Simulation summary

According to DFT (r2SCAN), an O atom (bonded to 1 In and 2 Ga; 3.32 Å from the defect) at interstitial H (charge +1; as a hydroxyl; nearest metals Zn at 2.4 Å, In at 2.6 Å, In at 2.7 Å, Ga at 2.9 Å and In at 3.4 Å) in low-density amorphous structure of InGaZnO₄ at 5.53 grams per cubic centimetre (remark: such values missed their lab check; a learned potential made the glass; includes a lasting rearrangement of the glass) has an oxygen-17 quadrupolar coupling C_Q of 5.86 MHz and an asymmetry η_Q of the quadrupole coupling tensor of 0.33.